{"formula": "low-density amorphous InGaZnO4 (5.24 g/cm³)", "case": "O atom (bonded to 1 In and 2 Zn; to 2 In and 2 Zn without the defect; 1.74 Å from the defect) at an O vacancy holding two H (charge +2; as one H on metal and a hydroxyl; the missing O was bonded to 2 In and 2 Zn; nearest metals Zn at 1.9 Å, Zn at 2.0 Å, In at 2.3 Å, In at 2.7 Å and Ga at 3.5 Å)", "xc": "r²SCAN", "remark": "such values missed their lab check; a learned potential made the glass; the sign means little, as η is near 1", "oxygen-17 quadrupolar coupling C_Q [MHz]": -4.00, "quadrupole asymmetry parameter η": 1}